{"compound": "the reaction HI* + O* → OH* + I* on Mo(111)", "method": "RPBE//rev-vdW-DF2", "activation energy relative to the separately adsorbed reactants [eV]": 0.03}
{"compound": "reaction Ru(dmbd)* + O* → Ru(CH3C(CH)C(CH2)CH3)* + OH* on Ru(10-11)", "system": "dmbd: 2,3-dimethylbutadiene", "method": "r²SCAN+rVV10//rev-vdW-DF2", "remark": "the same calculation in rev-vdW-DF2 missed its lab check", "activation energy relative to the separately adsorbed reactants [eV]": 1.69}
{"compound": "elementary step Rh(CH3)(PF3)2* + H* → Rh(PF3)2* + CH4* on Rh(211)", "method": "rev-vdW-DF2", "remark": "this method missed its lab check; the barrier may be far too high, as the path may not begin at the reactant's lowest pose", "activation energy relative to the separately adsorbed reactants [eV]": 0.92}
{"compound": "reaction SiCH3* + H* → CH4* + Si* on Ir(111)", "method": "RPBE//rev-vdW-DF2", "activation energy relative to the separately adsorbed reactants [eV]": 2.20}